According to derived from HSE06, and from a hydrogen-like model (on r2SCAN+rVV10's band mass), and from the study of a defect (r2SCAN+rVV10, against HSE06's band edges), a Ge_Tl center in Sn2TlMg2As5 (C222) has a formation energy ΔEf of the ionised Ge impurity at EF = EC of -0.06 eV.